First-principles data

HfZr2Cr2N5 [C2/m] was studied in r²SCAN, where its ΔH_f equals -1.4 eV per atom.
Within GGA-PBEsol, the (010) surface of La6PS5 [C2/m] (6.2 Å film) (remark: doubtful) is found to have a density of electronic states g(E) within roughly 0.2 eV on either side of the Fermi level of 0.382 states/eV per atom.
Ca2YAgSe4 [P2/m] was studied in GGA-PBEsol, where its ΔH_f equals -1.6 eV per atom.
A (100) slab of sodium actinium lead sulfide NaAcPb2S4 [I4/mmm] (8.9 Å slab) was studied in r²SCAN, where its valence band maximum below the vacuum level equals 4.5 eV.
Within r²SCAN+SOC, a neutral Sb vacancy in scandium indium antimonide Sc10In3Sb3 [P-62m] (32-atom supercell, referenced to the pure elements) is found to have a ΔE_f of 4.1 eV.
intermetallic PtIn4 [P4/nbm] was studied in LDA (remark: doubtful), where its density of electronic states g(E) within roughly 0.2 eV on either side of the Fermi level equals 0.377 states/eV per atom.
Within HLE17, the tantalum copper germanide TaCuGe [Pnma] is found to have a density of electronic states g(E) within roughly 0.4 eV on either side of the Fermi level of 0.275 states/eV per atom.
The (001) surface of Cd3O2Cl2 [P21/c] (8.9 Å film) was studied in r²SCAN, where its E_vac − E_CBM equals 4.5 eV.
Within TM, the barium indium oxide Ba4InO [I41/a] is found to have a density of electronic states g(E) within roughly 0.4 eV on either side of the Fermi level of 1.051 states/eV per atom.
Within r²SCAN, the (11-20) surface of SrBeSbH [P3m1] (4.2 Å film) is found to have a surface formation energy of 0.7 J/m².
Within r²SCAN, intermetallic Sn2HgBi2 (001) [P-1] (17.2 Å slab) is found to have a density of electronic states g(E) within roughly 0.2 eV on either side of the Fermi level of 0.472 states/eV per atom.
intermetallic Ba3MgAg2 (110) [P4/mmm] (11.4 Å slab) was studied in HSE06, where its E_vac − E_F equals 2.3 eV.
Within r²SCAN, the ruthenium palladium antimonide RuPdSb [F-43m] is found to have an average volume per atom of 18 A^3/atom.
Within BEEF-vdW, intermetallic PdAu3Sn6 [P21/c] is found to have a calculated band gap E_g of 0.0 eV.
the calcium hafnium oxide Ca2HfO4 [Pbam] was studied in r²SCAN, where its average volume per atom equals 13 A^3/atom.
AsCa3P2 [P-62m] was studied in r²SCAN, where its a equals 7.722 angstrom and its c lattice constant equals 5.787 angstrom.
Experiment gives Cu2GeHgS4 (high-temperature orthorhombic, Pmn21) a band gap of 1.6 eV. Within HSE06, stannite Cu2GeHgS4 [I-42m] is found to have a calculated largest E_g near the Fermi energy of 1.120 eV and a calculated E_gap (HOMO-LUMO) of 1.120 eV.
Within GGA-PBEsol, rock-salt HoSb is found to have a ΔH_f of -0.9 eV per atom.
Er substituting for Sr in Ruddlesden-Popper Sr2TiO4 [I4/mmm] (1 in 10) was studied in r²SCAN, where its substitutional energy equals -0.8 eV.
Co2Ge4Ni2TiZr3 [Pm] was studied in LDA, where its density of electronic states g(E) within roughly 0.4 eV on either side of the Fermi level equals 0.700 states/eV per atom.
Within r²SCAN, intermetallic CaLaNiCu (110) [Amm2] (4.3 Å slab) is found to have a surface formation energy of 0.9 J/m².
intermetallic Mg2Pd2In3 (100) [C2/m] (13.7 Å slab) was studied in MS1 (remark: doubtful: it includes the strain energy of another functional's geometry), where its surface formation energy equals 1.0 J/m².
Within GGA-PBEsol, intermetallic TaNbIn (100) [I4mm] (6.9 Å slab) is found to have a density of electronic states g(E) within roughly 0.2 eV on either side of the Fermi level of 1.216 states/eV per atom.
Within LDA, intermetallic MnAl2 (010) [Fddd] (3.9 Å slab) is found to have a density of electronic states g(E) within roughly 0.2 eV on either side of the Fermi level of 1.034 states/eV per atom, a spin polarization near the Fermi level of -48.61 % and a maximum local spin moment of 2.525 Bohr magnetons.
intermetallic Cu3Sn (100) [I4/mmm] (3.8 Å slab) was studied in PET-MAD-S 1.6 (machine-learned potential), where its surface formation energy equals 1.1 J/m².
Te substituting for Se (6-fold site) in bismuth selenide Bi8Se3 [C2/m] (1 in every 9 substituted) was studied in vdW-DF2, where its substitutional energy equals 0.4 eV.
Within r²SCAN+rVV10, Cd substituting for Au in intermetallic Lu2Au2In [P4/mbm] (1 in every 12 substituted) is found to have a substitutional energy of 1.3 eV.
The (110) surface of LiZrRhPb [F-43m] (9.2 Å film) was studied in HISS+SOC, where its valence band maximum below the vacuum level equals 3.2 eV.
Within HISS, intermetallic Ta4Nb5 (10-10) [P-3m1] (8.0 Å slab) is found to have an E_vac − E_F of 3.9 eV.
Sc substituting for In in pyrochlore Ge2In2O7 (1 in every 8 substituted) was studied in GGA-PBEsol, where its substitutional energy equals -4.9 eV.
An isolated sheet of titanium tin selenide TiSn2Se6 [C2/m] (2-layer-thick film) was studied in r²SCAN+D3(BJ), where its energy of cleavage equals 0.3 J/m².
the calcium lead telluride CaPb2Te3 [P-3m1] was studied in HISS, where its calculated band gap E_g equals 1.8 eV.